DFT results

HSE gives an oxygen interstitial paired with hafnium incorporated on the aluminum sublattice in alpha-Al$_2$O$_3$ (charge +2, spin 1/2, about C1 symmetry, nucleus: Al with 6 O at 1.75 to 1.93 Å, 1.78 Å from the atom with the most spin) (remark: the isotropic part lacks core polarization) a ²⁷Al Fermi contact coupling A$_{iso}$ of -24.4 MHz and a ²⁷Al dipolar hyperfine coupling b (A$_∥$ = a$_{iso}$ + 2b) of 0.96 MHz.
HSE gives a hydrogen interstitial defect paired with zirconium incorporated on the aluminum sublattice in wurtzite AlN (charge -1, spin 1/2, about Cs symmetry, nucleus: Al with 4 N at 1.85 to 1.91 Å, 3.06 Å from the atom with the most spin) (remark: the isotropic part lacks core polarization) a ²⁷Al Fermi contact coupling A$_{iso}$ of 26.9 MHz and a ²⁷Al dipolar hyperfine coupling b (A$_∥$ = a$_{iso}$ + 2b) of 0.49 MHz.
HSE predicts that nitrogen incorporated on the oxygen sublattice paired with aluminum incorporated on the yttrium sublattice in cubic Y$_2$O$_3$ (charge +2, spin 1/2, on the Y site with 6 O at a mean 2.28 Å, about C1 symmetry, nucleus: Al with 3 O at 1.78 to 1.81 Å and 1 N at 1.92 Å, part of the defect, 1.92 Å from the atom with the most spin) (remark: the isotropic part lacks core polarization) has a ²⁷Al Fermi contact coupling A$_{iso}$ of -27.0 MHz and a ²⁷Al dipolar hyperfine coupling b (A$_∥$ = a$_{iso}$ + 2b) of -0.60 MHz.